Computed values

| Crystal | Case | Functional | Remark | Segregation energy relative to a substitutional site in bulk Mo (negative = favorable segregation) [eV] |
|---|---|---|---|---|
| titanium at the Σ13 (510)[001] symmetric tilt boundary of body-centered cubic Mo | solute swapped for a Mo atom 3.0 Å from the plane of the boundary, one per 0.76 nm² of boundary area | r2SCAN | this method missed its lab check | 0.17 |